## KN2Ta (I-42d, #122)
r2SCAN results
volume per atom: 18.4 Å3/atom

## K2NiF4-type barium orthostannate
a calculation of effective masses (r2SCAN on HSE06's structure, without spin-orbit coupling) results
smallest principal effective mass of holes: 1.66 m_e
highest hole effective mass in any crystal direction: 2.61 m_e
separation ΔE between the top valence band and the next lower band at the hole band edge: 0.72 eV
r2SCAN minimum direct CB1–CB2 splitting near the CBM: 1.06 eV
minimum splitting between the top two valence bands near the VBM: 0.15 eV